Calculated properties

- slab model of the antipolar orthorhombic Pbca Hf0.5Zr0.5O2 (100) surface (free-standing, 6 cation layers), indexed using lattice parameters 10.0, 5.2 and 5.1 Å, alternating planes of hafnium and zirconium, uptake of 4 H2O per 27 Å² cell on each face: one-shot HSE06 on r²SCAN+rVV10 orbitals and geometries (remark: the same calculation in r2SCAN+rVV10 missed its lab check) E_surf (mean of both faces, relative to the crystal and free H2O at 0 K) -0.6 J/m^2, [E(slab + n H2O) − E(bare slab) − n E(H2O)]/n -1.026 eV
- substrate-free HfO2 film 6 cation layers thick, cut parallel to the (001) plane of the monoclinic P21/c crystal, 2 O_ads (peroxide)/26 Å² on each face: HSE06 on r²SCAN+rVV10 geometries (remark: not checked against measurements) E_surf (mean of both faces, relative to the crystal and free O2 at 0 K) 2.2 J/m^2, energy with respect to the bulk monoclinic (P21/c) phase and isolated O2 at 0 K 594.3 meV per cation, adsorption energy per O atom as peroxide, relative to the bare film and O2 (negative if favorable) 0.456 eV, magnitude of the vacuum potential step across the slab 0.00 eV, IE shift vs. bare film (from bulk Ev, avg. of both faces) 1.21 eV
- a free-standing (112) film of 8 cation layers cut from tetragonal (P42/nmc) ZrO2, indexed on a 3.6 × 3.6 × 5.2 Å cell, with 3 H2O taken up on each face per 37 Å² cell: r²SCAN on r²SCAN+rVV10 geometries (remark: the same calculation in r2SCAN+rVV10 missed its lab check; it may have no barrier to the lower form; only metastable) E_surf (mean of both faces, relative to the crystal and free H2O at 0 K) -0.3 J/m^2, [E(slab + n H2O) − E(bare slab) − n E(H2O)]/n -1.519 eV